Computed values

r2SCAN+U gives CuNiO2 [Cmcm] a formation energy of -1.00 eV/atom.

r²SCAN predicts that Fe2Rh [P-3m1] has a formation energy of -0.10 eV/atom.

r2SCAN+rVV10 predicts that RuTeS [Pbca] has a formation energy of -0.51 eV/atom.

r²SCAN gives ZrW [P321] a formation energy of -0.07 eV/atom.

r2SCAN+U predicts that Li3CoRh2O6 [C2/m] has a formation energy of -1.55 eV/atom.

r²SCAN gives Cu2Hf2O5 [C2/c] a formation energy of -2.64 eV/atom.

r2SCAN+rVV10 gives YMnTe3 [Pnma] a formation energy of -1.03 eV/atom.

r²SCAN predicts that MnFeSi4 [P4/mmm] has a formation energy of -0.22 eV/atom.

r²SCAN predicts that Co5Ge3 [C2/c] has a formation energy of 0.00 eV/atom.

r²SCAN predicts that Nb4B [Cmcm] has a formation energy of -0.32 eV/atom.

r²SCAN predicts that KBaFe3CoAs4 [Ccc2] has a formation energy of -0.53 eV/atom.

r2SCAN+U gives Cr3W2O10 [P42nm] a formation energy of -2.29 eV/atom.